Computed values

formula, space group, system, theory, electron mobility calculated with full electron–phonon matrix elements [cm²/Vs]
6H-PbI2, -, -, "full matrix elements in PBEsol, on HSE06's bands", 40
RbInO2, R-3m, carriers: electrons, "full matrix elements in PBEsol, on HSE06's bands", 160